* MgZnO2 (P3m1), (11-20) surface, 6.6 Å film: SevenNet-l3i5 (machine-learned potential) specific surface energy 1.09 J/m^2